[r2SCAN+rVV10] Ru(0001), with a quarter layer of O in hcp hollows (2×2), gain peak (mostly the C-H stretch of CH3 bonded to Al and Ru) in the infrared difference spectrum (after less before, reacting groups only, field normal to the surface, 20 cm-1 line width) of the step AlMe3 → AlMe2* + Me*, 1.0 nm² cell (remark: not checked against measurements; the product may have lower forms): infrared intensity gained (per cell, as that of one line of the same height) = 1.1 km/mol
[r2SCAN+rVV10] clean (2 × 1) Si(001) surface, gain peak (mostly the Si-H stretch of SiH bonded to three Si) in the infrared difference spectrum (after less before, reacting groups only, field normal to the surface, 20 cm-1 line width) of the step SbH3(g) → SbH2* + H* (at the two atoms of one dimer (bare Si and bare Si)), 2.4 nm² cell (remark: not checked against measurements; the product may have lower forms): infrared intensity gained (per cell, as that of one line of the same height) = 11 km/mol
[r2SCAN+rVV10] amorphous InGaZnO4 surface carrying 6.9 × 10¹⁴ OH/cm², gain peak (mostly the O-H stretch of weakly hydrogen-bonded OH bonded to two Zn) in the infrared difference spectrum (after less before, reacting groups only, field normal to the surface, 20 cm-1 line width) of the step O-H* + O-MoO2Cl* → (O)2MoO2* + HCl (earlier: MoO2Cl2 binds at O-H and loses Cl as HCl), 1.2 nm² cell (remark: not checked against measurements; one small patch, and a learned potential made the glass; the product may have lower forms): infrared intensity gained (per cell, as that of one line of the same height) = 11 km/mol
[r2SCAN+rVV10] β-Si3N4(10-10) surface terminated with 4.5 NH2 and 4.5 NH per nm², gain peak (mostly the antisymmetric C-H stretch of CH3 bonded to N; the lower in wavenumber of 2 such) in the infrared difference spectrum (after less before, reacting groups only, field normal to the surface, 20 cm-1 line width) of the step N-H* + Hf(NMe2)4 → N-Hf(NMe2)3* + HNMe2, 1.3 nm² cell (remark: not checked against measurements; the product may have lower forms): infrared intensity gained (per cell, as that of one line of the same height) = 21 km/mol
[r2SCAN+rVV10] (1-102)-oriented α-Al2O3 with a hydroxylated surface (4.1 terminal and 4.1 bridging OH sites/nm²), gain peak (mostly the O-H stretch of OH bonded to Al) in the infrared difference spectrum (after less before, reacting groups only, field normal to the surface, 20 cm-1 line width) of the step O-H* + HfCl4 → O-HfCl3* + HCl, 1.2 nm² cell (remark: not checked against measurements; the product may have lower forms): infrared intensity gained (per cell, as that of one line of the same height) = 7.1 km/mol
[r2SCAN+rVV10] AlN(10-10) with OH and H coadsorbed one per site on all first-layer Al and N atoms respectively, gain peak (mostly the N-H stretch of weakly hydrogen-bonded NH bonded to three Al; the lower in wavenumber of 2 such) in the infrared difference spectrum (after less before, reacting groups only, field normal to the surface, 20 cm-1 line width) of the step O-H* + MoO2Cl2 → O-MoO2Cl* + HCl, 0.9 nm² cell (remark: not checked against measurements; the product may have lower forms): infrared intensity gained (per cell, as that of one line of the same height) = 4.0 km/mol
[r2SCAN+rVV10] (101) surface of α-cristobalite SiO2 with 4.9 Q³ silanols/nm², gain peak (mostly the O-H stretch of hydrogen-bonded OH bonded to Si; the lower in wavenumber of 2 such) in the infrared difference spectrum (after less before, reacting groups only, field normal to the surface, 20 cm-1 line width) of the step Hf-O-H* + ZnEt2 → Hf-O-ZnEt* + C2H6 (earlier: HfCl4 binds at O-H and loses Cl as HCl, then H2O replaces the grafted group's Cl with OH, releasing HCl (three times)), 1.6 nm² cell (remark: not checked against measurements; the product may have lower forms): infrared intensity gained (per cell, as that of one line of the same height) = 340 km/mol
[r2SCAN+rVV10] 4H-SiC(0001), with one H on each top Si atom, gain peak (mostly the antisymmetric C-H stretch of CH3 bonded to N; the higher in wavenumber of 2 such) in the infrared difference spectrum (after less before, reacting groups only, field normal to the surface, 20 cm-1 line width) of the step Si-H* + Hf(NMe2)4 → Si-Hf(NMe2)3* + HNMe2, 1.0 nm² cell (remark: not checked against measurements; the product may have lower forms): infrared intensity gained (per cell, as that of one line of the same height) = 5.3 km/mol
[r2SCAN+rVV10] hydroxylated monoclinic HfO2(-111), with 2.3 terminal OH and 2.3 bridging OH per nm², gain peak (mostly the O-H stretch of hydrogen-bonded OH bonded to two Hf) in the infrared difference spectrum (after less before, reacting groups only, field normal to the surface, 20 cm-1 line width) of the step O-H* + HfCp2Cl2 → O-Hf(C5H5)2Cl* + HCl, 1.3 nm² cell (remark: not checked against measurements; other bonds also changed, which the equation doesn't show; the product may have lower forms): infrared intensity gained (per cell, as that of one line of the same height) = 73 km/mol
[r2SCAN+rVV10] GaN(10-10) with NH2 and H coadsorbed one per site on all first-layer Ga and N atoms respectively, gain peak (mostly the symmetric N-H stretch of weakly hydrogen-bonded NH2 bonded to Ga) in the infrared difference spectrum (after less before, reacting groups only, field normal to the surface, 20 cm-1 line width) of the step N-H* + HfCl4 → N-HfCl3* + HCl, 1.0 nm² cell (remark: not checked against measurements; the product may have lower forms): infrared intensity gained (per cell, as that of one line of the same height) = 7.4 km/mol
[r2SCAN+rVV10] otherwise H-covered Ge(110), gain peak (mostly the symmetric C-H stretch of CH3 bonded to Si) in the infrared difference spectrum (after less before, reacting groups only, field normal to the surface, 20 cm-1 line width) of the step SiH3CH3(g) → SiH2CH3* + H* (at two bonded surface atoms (bare Ge and bare Ge)), 1.4 nm² cell (remark: not checked against measurements; the product may have lower forms): infrared intensity gained (per cell, as that of one line of the same height) = 1.9 km/mol